Calculated properties

SiOCH model surface of methylated a-SiO2 (2.8 Si-CH3/nm², 1.4 OH/nm²), reaction O-H* + Hf(NO3)4 → O-Hf(NO3)3* + HNO3, supercell area of 1.45 nm²; r2SCAN+rVV10 (remark: this method missed its lab check on barriers; one patch of a glass that a learned potential made; the saddle covers only an earlier part of the step; the slab may have a lower form); reaction barrier from the adsorbed state: 0.46 eV; ΔE_TS (vs. separated reactants): -0.65 eV
otherwise H-covered Si(001)-2×1, reaction BH3(g) → BH2* + H* (dissociative adsorption) at the two atoms of one dimer (bare Si and bare Si), 2.36 nm² cell; r2SCAN+rVV10 (remark: this method missed its lab check on barriers; a higher saddle may lie on the way; the saddle covers only a later part of the step); activation energy relative to the initial point of the path: 0.05 eV; relative energy of the transition state (zero = separated reactants): -2.25 eV; E_a,rev: 0.05 eV
clean Si-terminated Ge(001)-(2×1), reaction SiH2Cl2(g) → SiH2Cl* + Cl* (dissociative adsorption; the two halves go to the two atoms of one dimer) at whichever two nearby dimer atoms give the lowest path (bare Si and bare Si), surface supercell of 2.56 nm²; rev-vdW-DF2//r2SCAN+rVV10 (remark: r2SCAN+rVV10 missed its lab check on barriers); energy barrier measured from the adsorbed state: 0.07 eV; relative energy of the transition state (zero = separated reactants): -0.28 eV; E_a,rev: 1.78 eV; overall activation energy, largest rise from any state to a later one: 0.07 eV